Computed values

[r2SCAN with spin–orbit coupling] AlB2-type MgB₂ (remark: not checked against measurements): ballistic-limit conductance per cross-sectional area, current crossing the (0001) plane = 0.688 ×10¹⁵ S/m², ballistic-limit conductance per cross-sectional area, current crossing the (101̄0) plane = 0.840 ×10¹⁵ S/m², ballistic-limit conductance per cross-sectional area, current crossing the (112̄0) plane = 0.843 ×10¹⁵ S/m², ballistic-limit conductance per cross-sectional area, current crossing the (101̄1) plane = 0.806 ×10¹⁵ S/m², orientation-averaged ballistic conductance per unit area = 0.810 ×10¹⁵ S/m²
[r2SCAN] La₄C₂Br₅ [Immm, no. 71], r2SCAN structure, axes a < b < c (remark: without dispersion, so weakly bound layers or chains may lie too far apart): ballistic-limit conductance per cross-sectional area, current crossing the (111) plane = 0.172 ×10¹⁵ S/m²
[LAK] Pd₂Ga [Pnma, no. 62], r2SCAN structure, axes b < a < c: ballistic-limit conductance per cross-sectional area, current crossing the (001) plane = 0.649 ×10¹⁵ S/m², ballistic-limit conductance per cross-sectional area, current crossing the (100) plane = 0.448 ×10¹⁵ S/m², ballistic-limit conductance per cross-sectional area, current crossing the (010) plane = 0.620 ×10¹⁵ S/m², ballistic-limit conductance per cross-sectional area, current crossing the (110) plane = 0.572 ×10¹⁵ S/m², ballistic-limit conductance per cross-sectional area, current crossing the (101) plane = 0.524 ×10¹⁵ S/m², ballistic-limit conductance per cross-sectional area, current crossing the (011) plane = 0.658 ×10¹⁵ S/m²
[r2SCAN] Y₃Pd₂ [R3̄, no. 148], r2SCAN structure (remark: a lower, magnetic state may exist): ballistic-limit conductance per cross-sectional area, current crossing the (0001) plane = 0.316 ×10¹⁵ S/m², ballistic-limit conductance per cross-sectional area, current crossing the (101̄0) plane = 0.255 ×10¹⁵ S/m², ballistic-limit conductance per cross-sectional area, current crossing the (112̄0) plane = 0.255 ×10¹⁵ S/m², ballistic-limit conductance per cross-sectional area, current crossing the (101̄1) plane = 0.269 ×10¹⁵ S/m²
[PBEsol] LaPt2Ge2 [P4/nmm], r2SCAN structure: ballistic-limit conductance per cross-sectional area, current crossing the (001) plane = 0.263 ×10¹⁵ S/m², ballistic-limit conductance per cross-sectional area, current crossing the (100) plane = 0.683 ×10¹⁵ S/m², ballistic-limit conductance per cross-sectional area, current crossing the (110) plane = 0.674 ×10¹⁵ S/m², ballistic-limit conductance per cross-sectional area, current crossing the (101) plane = 0.635 ×10¹⁵ S/m², ballistic-limit conductance per cross-sectional area, current crossing the (111) plane = 0.647 ×10¹⁵ S/m²
[r2SCAN] YPd₂Ga [Pnma, no. 62], r2SCAN structure, axes c < b < a: ballistic-limit conductance per cross-sectional area, current crossing the (001) plane = 0.370 ×10¹⁵ S/m², ballistic-limit conductance per cross-sectional area, current crossing the (100) plane = 0.373 ×10¹⁵ S/m², ballistic-limit conductance per cross-sectional area, current crossing the (010) plane = 0.568 ×10¹⁵ S/m², ballistic-limit conductance per cross-sectional area, current crossing the (110) plane = 0.499 ×10¹⁵ S/m², ballistic-limit conductance per cross-sectional area, current crossing the (101) plane = 0.376 ×10¹⁵ S/m², ballistic-limit conductance per cross-sectional area, current crossing the (011) plane = 0.466 ×10¹⁵ S/m²
[r2SCAN] Ni₃AuSi₆ [R3̄m, no. 166], r2SCAN structure: ballistic-limit conductance per cross-sectional area, current crossing the (0001) plane = 0.229 ×10¹⁵ S/m², ballistic-limit conductance per cross-sectional area, current crossing the (101̄0) plane = 0.521 ×10¹⁵ S/m², ballistic-limit conductance per cross-sectional area, current crossing the (112̄0) plane = 0.497 ×10¹⁵ S/m², ballistic-limit conductance per cross-sectional area, current crossing the (101̄1) plane = 0.519 ×10¹⁵ S/m²
[r2SCAN with spin–orbit coupling] SrZn2 [Imma], r2SCAN structure, axes a < c < b: ballistic-limit conductance per cross-sectional area, current crossing the (001) plane = 0.373 ×10¹⁵ S/m², ballistic-limit conductance per cross-sectional area, current crossing the (100) plane = 0.364 ×10¹⁵ S/m², ballistic-limit conductance per cross-sectional area, current crossing the (010) plane = 0.380 ×10¹⁵ S/m², ballistic-limit conductance per cross-sectional area, current crossing the (110) plane = 0.369 ×10¹⁵ S/m², ballistic-limit conductance per cross-sectional area, current crossing the (101) plane = 0.372 ×10¹⁵ S/m², ballistic-limit conductance per cross-sectional area, current crossing the (011) plane = 0.374 ×10¹⁵ S/m²
[HSE06] YNiGe₂ [Cmcm, no. 63], r2SCAN structure, axes a < c < b: ballistic-limit conductance per cross-sectional area, current crossing the (001) plane = 0.572 ×10¹⁵ S/m², ballistic-limit conductance per cross-sectional area, current crossing the (100) plane = 0.533 ×10¹⁵ S/m², ballistic-limit conductance per cross-sectional area, current crossing the (010) plane = 0.392 ×10¹⁵ S/m², ballistic-limit conductance per cross-sectional area, current crossing the (110) plane = 0.531 ×10¹⁵ S/m², ballistic-limit conductance per cross-sectional area, current crossing the (101) plane = 0.543 ×10¹⁵ S/m², ballistic-limit conductance per cross-sectional area, current crossing the (011) plane = 0.566 ×10¹⁵ S/m²
[HSE06] CaRhSn₂ [Cmcm, no. 63], r2SCAN structure, axes a < c < b: ballistic-limit conductance per cross-sectional area, current crossing the (001) plane = 0.374 ×10¹⁵ S/m², ballistic-limit conductance per cross-sectional area, current crossing the (100) plane = 0.438 ×10¹⁵ S/m², ballistic-limit conductance per cross-sectional area, current crossing the (010) plane = 0.308 ×10¹⁵ S/m², ballistic-limit conductance per cross-sectional area, current crossing the (110) plane = 0.428 ×10¹⁵ S/m², ballistic-limit conductance per cross-sectional area, current crossing the (101) plane = 0.430 ×10¹⁵ S/m², ballistic-limit conductance per cross-sectional area, current crossing the (011) plane = 0.375 ×10¹⁵ S/m²
[HSE06] Li₃Au [Fm3̄m, no. 225], r2SCAN structure (remark: the lattice has imaginary phonons at 295 K in one or more functionals): ballistic-limit conductance per cross-sectional area, current crossing the (001) plane = 0.650 ×10¹⁵ S/m², ballistic-limit conductance per cross-sectional area, current crossing the (110) plane = 0.590 ×10¹⁵ S/m², ballistic-limit conductance per cross-sectional area, current crossing the (111) plane = 0.630 ×10¹⁵ S/m²
[r2SCAN] SrZn₅ [P6/mmm, no. 191], r2SCAN structure: ballistic-limit conductance per cross-sectional area, current crossing the (0001) plane = 0.588 ×10¹⁵ S/m², ballistic-limit conductance per cross-sectional area, current crossing the (101̄0) plane = 0.536 ×10¹⁵ S/m², ballistic-limit conductance per cross-sectional area, current crossing the (112̄0) plane = 0.563 ×10¹⁵ S/m², ballistic-limit conductance per cross-sectional area, current crossing the (101̄1) plane = 0.643 ×10¹⁵ S/m²
[r2SCAN with spin–orbit coupling] LuMo₆Se₈ Chevrel phase, r2SCAN structure: ballistic-limit conductance per cross-sectional area, current crossing the (0001) plane = 0.229 ×10¹⁵ S/m², ballistic-limit conductance per cross-sectional area, current crossing the (101̄0) plane = 0.0864 ×10¹⁵ S/m², ballistic-limit conductance per cross-sectional area, current crossing the (112̄0) plane = 0.0874 ×10¹⁵ S/m², ballistic-limit conductance per cross-sectional area, current crossing the (101̄1) plane = 0.146 ×10¹⁵ S/m²
[LAK] HfIr₃B₄ [P6₃/m, no. 176], r2SCAN structure: ballistic-limit conductance per cross-sectional area, current crossing the (0001) plane = 0.500 ×10¹⁵ S/m², ballistic-limit conductance per cross-sectional area, current crossing the (101̄0) plane = 0.284 ×10¹⁵ S/m², ballistic-limit conductance per cross-sectional area, current crossing the (112̄0) plane = 0.282 ×10¹⁵ S/m², ballistic-limit conductance per cross-sectional area, current crossing the (101̄1) plane = 0.463 ×10¹⁵ S/m²
[HSE06] SrAuIn [Pnma, no. 62], r2SCAN structure, axes b < a < c: ballistic-limit conductance per cross-sectional area, current crossing the (111) plane = 0.293 ×10¹⁵ S/m²
[r2SCAN] TiPt₈ [I4/mmm, no. 139] (remark: not checked against measurements): ballistic-limit conductance per cross-sectional area, current crossing the (001) plane = 1.03 ×10¹⁵ S/m², ballistic-limit conductance per cross-sectional area, current crossing the (100) plane = 0.958 ×10¹⁵ S/m², ballistic-limit conductance per cross-sectional area, current crossing the (110) plane = 0.949 ×10¹⁵ S/m², ballistic-limit conductance per cross-sectional area, current crossing the (101) plane = 1.03 ×10¹⁵ S/m², ballistic-limit conductance per cross-sectional area, current crossing the (111) plane = 1.02 ×10¹⁵ S/m², orientation-averaged ballistic conductance per unit area = 0.993 ×10¹⁵ S/m²
[LAK] Sc₂MgGa₂ [P4/mbm, no. 127], r2SCAN structure: ballistic-limit conductance per cross-sectional area, current crossing the (001) plane = 0.550 ×10¹⁵ S/m², ballistic-limit conductance per cross-sectional area, current crossing the (100) plane = 0.379 ×10¹⁵ S/m², ballistic-limit conductance per cross-sectional area, current crossing the (110) plane = 0.371 ×10¹⁵ S/m², ballistic-limit conductance per cross-sectional area, current crossing the (101) plane = 0.540 ×10¹⁵ S/m², ballistic-limit conductance per cross-sectional area, current crossing the (111) plane = 0.521 ×10¹⁵ S/m²
[HSE06] Td-NbIrTe4 [Pmn21], r2SCAN structure, axes a < b < c (remark: without dispersion, so weakly bound layers or chains may lie too far apart; its Fermi surface is small, so slight doping could change this greatly; this method found a gap on its coarse mesh, which may be false): ballistic-limit conductance per cross-sectional area, current crossing the (111) plane = 0.0341 ×10¹⁵ S/m²
[HSE06] YPt₂Si₂ [I4/mmm, no. 139], r2SCAN structure: ballistic-limit conductance per cross-sectional area, current crossing the (001) plane = 0.744 ×10¹⁵ S/m², ballistic-limit conductance per cross-sectional area, current crossing the (100) plane = 0.608 ×10¹⁵ S/m², ballistic-limit conductance per cross-sectional area, current crossing the (110) plane = 0.587 ×10¹⁵ S/m², ballistic-limit conductance per cross-sectional area, current crossing the (101) plane = 0.644 ×10¹⁵ S/m², ballistic-limit conductance per cross-sectional area, current crossing the (111) plane = 0.611 ×10¹⁵ S/m²
[LAK] orthorhombic OsB₂ [Pmmn, no. 59], r2SCAN structure, axes a < c < b: ballistic-limit conductance per cross-sectional area, current crossing the (001) plane = 0.441 ×10¹⁵ S/m², ballistic-limit conductance per cross-sectional area, current crossing the (100) plane = 0.431 ×10¹⁵ S/m², ballistic-limit conductance per cross-sectional area, current crossing the (010) plane = 0.557 ×10¹⁵ S/m², ballistic-limit conductance per cross-sectional area, current crossing the (110) plane = 0.452 ×10¹⁵ S/m², ballistic-limit conductance per cross-sectional area, current crossing the (101) plane = 0.451 ×10¹⁵ S/m², ballistic-limit conductance per cross-sectional area, current crossing the (011) plane = 0.503 ×10¹⁵ S/m²
[HSE06] CaHg₃ [P6₃/mmc, no. 194], r2SCAN structure: ballistic-limit conductance per cross-sectional area, current crossing the (0001) plane = 0.607 ×10¹⁵ S/m², ballistic-limit conductance per cross-sectional area, current crossing the (101̄0) plane = 0.549 ×10¹⁵ S/m², ballistic-limit conductance per cross-sectional area, current crossing the (112̄0) plane = 0.566 ×10¹⁵ S/m², ballistic-limit conductance per cross-sectional area, current crossing the (101̄1) plane = 0.604 ×10¹⁵ S/m²
[r2SCAN] YB₆ [Pm3̄m, no. 221], r2SCAN structure: ballistic-limit conductance per cross-sectional area, current crossing the (001) plane = 0.510 ×10¹⁵ S/m², ballistic-limit conductance per cross-sectional area, current crossing the (110) plane = 0.471 ×10¹⁵ S/m², ballistic-limit conductance per cross-sectional area, current crossing the (111) plane = 0.479 ×10¹⁵ S/m²
[r2SCAN with spin–orbit coupling] LiAu₃ [Pm3̄m, no. 221], r2SCAN structure: ballistic-limit conductance per cross-sectional area, current crossing the (001) plane = 0.516 ×10¹⁵ S/m², ballistic-limit conductance per cross-sectional area, current crossing the (110) plane = 0.554 ×10¹⁵ S/m², ballistic-limit conductance per cross-sectional area, current crossing the (111) plane = 0.560 ×10¹⁵ S/m²
[PBEsol] ScCu₂ [I4/mmm, no. 139], r2SCAN structure: ballistic-limit conductance per cross-sectional area, current crossing the (001) plane = 0.488 ×10¹⁵ S/m², ballistic-limit conductance per cross-sectional area, current crossing the (100) plane = 0.553 ×10¹⁵ S/m², ballistic-limit conductance per cross-sectional area, current crossing the (110) plane = 0.593 ×10¹⁵ S/m², ballistic-limit conductance per cross-sectional area, current crossing the (101) plane = 0.557 ×10¹⁵ S/m², ballistic-limit conductance per cross-sectional area, current crossing the (111) plane = 0.586 ×10¹⁵ S/m²